Calculated properties

Task: estimate the r2SCAN result for Ag2AcScSe4 [P2/m].
Answer: mean distance from Ag to its 6 nearest neighbours 2.969 Å